Calculated properties

[r²SCAN+U+rVV10] Fe₂NaKCl₆ (C2/c, #15): energy above hull = 54 meV/atom, density = 2.50 g/cm³
[r²SCAN+U] FeCaSi₄O₁₀ (P4/ncc, #130): electron effective mass = 1.60 m_e
[r²SCAN+rVV10] C9H21ClF3N3Si (R3c): bulk modulus = 14 GPa
[r²SCAN] Zn₂Pd₈Ta (C2/m, #12): states at the Fermi level per eV per atom of its element (Ta 5d) = 1.17, states at the Fermi level per eV per atom of its element (Pd 4d) = 0.33, states at the Fermi level per eV per atom of its element (Zn 3d) = 0.011
[HSE06] PdCuO₂ (Pmna, #53): computed band gap = 2.9 eV
[r²SCAN+rVV10] NbTi₃Se₈ (R3̄m, #166): wavelength (dip in reflectance) = 490 nm, reflectance (dip in reflectance) = 22 %
[r²SCAN+rVV10] AmCsS₂ (R3̄m, #166): magnetic moment = 1.5 μB/atom
[r²SCAN] Sc₂Sr₂BaO₆ (I4/mmm, #139): bulk over shear modulus = 2.25, longitudinal sound speed = 6.01 km/s, transverse sound speed = 3.17 km/s, mean sound speed = 3.55 km/s, Debye temperature = 421 K, minimum lattice thermal conductivity = 1.1 W/(m K)
[r²SCAN+U] Cr₄O₇ (P1̄, #2): electrons per atom (filled shells, Cr 3d) = 4.0, band centre from the Fermi level (filled shells, Cr 3d) = -3.22 eV, electrons per atom (filled shells, O 2p) = 4.9, band centre from the Fermi level (filled shells, O 2p) = -4.17 eV
[r²SCAN] PdPt6Cu (P4/mmm): reflectance (450 nm) = 69 %, reflectance (550 nm) = 75 %, reflectance (633 nm) = 77 %, reflectance (650 nm) = 77 %
[r²SCAN] Cr₃Al₂CuS₈ (R3m, #160): mean Bader charge (Cu) = 0.58 e, mean Bader charge (Al) = 2.35 e, mean Bader charge (Cr) = 1.41 e, mean Bader charge (S) = -1.19 e
[r²SCAN] Pd₃RuLa₄ (Pmm2, #25): bulk modulus = 69 GPa
[r²SCAN] Sn₃PtNb₁₂ (Pmmm, #47): colour CIELAB (L*) = 82, colour CIELAB (a*) = 0.00, colour CIELAB (b*) = 4, colour CIELAB (C*) = 4
[r²SCAN] Sc₃O₂Se₂ (C2/m, #12): elastic constant (C11) = 151 GPa, elastic constant (C12) = 79.6 GPa, elastic constant (C13) = 54.4 GPa, elastic constant (C22) = 188 GPa, elastic constant (C23) = 39.5 GPa, elastic constant (C33) = 187 GPa
[r²SCAN] MnNaRb₂Br₆ (Fm3̄m, #225): mean spins with what they induce (Mn) = 3.99 μB
[r²SCAN] Nb₃PrO₉ (P2₁/c, #14): elastic constant (C11) = 237 GPa, elastic constant (C12) = 77.8 GPa, elastic constant (C13) = 111 GPa, elastic constant (C22) = 229 GPa, elastic constant (C23) = 61.5 GPa, elastic constant (C33) = 218 GPa
[r²SCAN] PdTlIO₆ (P312, #149): electrons per atom (filled shells, I 5p) = 1.5, band centre from the valence band top (filled shells, I 5p) = -6.53 eV, electrons per atom (filled shells, O 2p) = 4.8, band centre from the valence band top (filled shells, O 2p) = -3.05 eV
[r²SCAN] PtPd₉Ni₂ (P4/mmm, #123): nearest neighbours (Ni–Pd) = 2.69 Å, nearest neighbours (Pd–Pd) = 2.71 Å, nearest neighbours (Pd–Pt) = 2.73 Å
[r²SCAN+U] MnCoLaSr₂O₇ (Cm, #8): states at the Fermi level per eV per atom of its element (Sr 4d) = 0.005, states at the Fermi level per eV per atom of its element (La 5d) = 0.009, states at the Fermi level per eV per atom of its element (La 4f) = 0.003, states at the Fermi level per eV per atom of its element (Co 3d) = 0.24, states at the Fermi level per eV per atom of its element (Mn 3d) = 0.37, states at the Fermi level per eV per atom of its element (O 2p) = 0.086
[r²SCAN] Fe₁₂CrGe₃ (Pm3̄m, #221): states at the Fermi level per eV per atom of its element (Cr 3d) = 0.91, states at the Fermi level per eV per atom of its element (Fe 3d) = 0.88, states at the Fermi level per eV per atom of its element (Ge 4s) = 0.037, states at the Fermi level per eV per atom of its element (Ge 4p) = 0.29
[r²SCAN+rVV10] NpScK₂S₄ (P2/m, #10): electron effective mass = 0.49 m_e
[HSE06] Na2ThSnTe4 (P2/m): computed least direct gap = 1.32 eV, computed band gap with spin-orbit coupling = 1.10 eV, computed least direct gap with spin-orbit coupling = 1.28 eV
[r²SCAN+rVV10] C12H12N2O5SZn (P-1): formation energy = -0.4 eV/atom
[r²SCAN] Y3InGa (Fmm2): volume = 27 Å³/atom